Simulation summary

compound	case	functional	remark	smallest bonded Cu–Cu distance [Å]	longest Cu–Cu bond length [Å]	closest Cu–C contact distance to the adsorbate [Å]	length of the longest copper–carbon bond to the adsorbed species [Å]
pristine copper (111) substrate	surface Cu atom (bonded to 9 Cu, and to 2 C of the adsorbate; 0.1 Å below the adsorbate-free surface's top heavy atom) beside the adsorbed product of the step C5H5* → C5H4* + H* (earlier: Cp is adsorbed alone), θ = 1.14 nm⁻²	r2SCAN+rVV10	the product may have lower forms	2.43	2.64	2.09	2.18